Simulation summary

InIrSe₃ (C2/m, monoclinic) by r2SCAN -> nearest neighbours (Ir–Se) 2.47 Å, nearest neighbours (In–Se) 2.59 Å
RbGa₃S₅ (P2₁/c, monoclinic) by r²SCAN+rVV10 -> gap slope with pressure 49.3 meV/GPa, computed gap slope with log volume -1.02 eV, computed least direct gap slope with log volume -1.02 eV, hydrostatic bulk modulus 20.6 GPa